{"formula": "bixbyite In2O3", "sg": "Ia-3, no. 206", "case": "Si–O complex (Si(In)–O(i)), charge +2, spin 1/2, on the In site with 6 O at a mean 2.19 Å, about C1 symmetry, nucleus: In with 6 O at 2.07 to 2.49 Å, 3.09 Å from the atom with the most spin", "xc": "HSE", "remark": "the isotropic part lacks core polarization", "A_iso(¹¹⁵In) [MHz]": -26.8, "anisotropic ¹¹⁵In hyperfine interaction constant b (A∥ = a + 2b) [MHz]": 2.72}